DFT results

baddeleyite (zirconium dioxide), V(Zr)-V(O) pair, charge -1, spin 1/2, on the O site with 3 Zr at a mean 2.09 Å, about C1 symmetry, nucleus: Zr with 7 O at 2.05 to 2.27 Å, 4.63 Å from the atom with the most spin by PBEsol on HSE06 geometries (remark: this charge is never the stable one) -> quadrupolar coupling constant of ⁹¹Zr -23.8 MHz, spin-up minus spin-down electron count in the atom's Voronoi cell 0.003 electrons